Cu2InSe2S (space group Cc) was studied in PBEsol, where its electronic DOS in a window of about ±0.4 eV centered on the Fermi energy equals 0.458 states/eV per atom.

Within PBEsol, MgYZn (space group P-62m) is found to have an electronic DOS in a window of about ±0.2 eV centered on the Fermi energy of 0.795 states/eV per atom.

Within r2SCAN, Ga substituting for Zn in Sc2TiZnN (space group P2/m) (1 in 6) is found to have a lattice parameter a of 4.135 Å, a lattice parameter b of 4.355 Å, a cell parameter along the c axis of 4.355 Å, an average bond length at the dopant site (12 nearest neighbors) of 3.028 Å and a volume change per atom of -0.114 %.

Sr4In2Au6Sn3Ge5 (space group Fmm2) was studied in r2SCAN, where its formation energy equals -0.51 eV/atom.